[PBEsol+D3(BJ)] Ca₄SrBaP₂As₂ (I4mm), on the lattice of BaSrCa4P2Sb2: theoretical minimum vertical band gap = 1.587 eV
[r2SCANh] Cu₄Sb₄Se₃STe₄ (Pm), -3% biaxial strain in the (001) plane: theoretical minimum vertical band gap = 1.094 eV